First-principles data

[GGA-PBEsol] AlBi2O6Ru in P4/mmm, #123: formation energy from the elements = -1.5 eV/atom
[MACE-MPA-0 (machine-learned potential)] InN2Sc in P3m1, #156: formation energy from the elements = -0.8 eV/atom
[r²SCAN] Pb3Sn in C2/m, #12: formation energy from the elements = 0.1 eV/atom
[vdW-DF-cx] Sr2RuSnO6 in P4/mmm (remark: doubtful): formation energy from the elements = -2.3 eV/atom
[r²SCAN] InGaTe3 in R32: formation energy from the elements = -0.2 eV/atom
[GGA-PBEsol] HfO5W in Pmc21, #26: formation energy from the elements = -2.7 eV/atom
[PET-OMat-S (machine-learned potential)] Mo3Ni2Pt2W in Pmm2, #25: formation energy from the elements = -0.2 eV/atom
[GGA-PBE] Mg3SeTe2 in P3m1, #156: formation energy from the elements = -1.0 eV/atom
[WC] Y4Pd4GaBi in P4/m (remark: doubtful: it includes the strain energy of another functional's geometry): formation energy from the elements = -0.9 eV/atom
[vdW-DF-cx] Ge2SiSn3 in Cm, #8 (remark: doubtful: it includes the strain energy of another functional's geometry): formation energy from the elements = 0.1 eV/atom
[r²SCAN] C2WZr in R-3m, #166 (remark: doubtful: it includes the strain energy of another functional's geometry): formation energy from the elements = -0.5 eV/atom
[r²SCAN] 4H-CSi, P63mc starting geometry (remark: doubtful: it includes the strain energy of another functional's geometry): formation energy from the elements = -0.4 eV/atom [observed: formation enthalpy -66.6 kJ/mol (4H)]